YHfTaO6 (space group P312) was studied in r2SCANh, where its calculated Eg equals 5.60 eV.